Task: estimate the r2SCAN meta-GGA result for the (10-11) surface of TiMoC2 (R-3m) (ending in half a plane of Ti over C).
Answer: tensile surface stress averaged over directions -0.6 N/m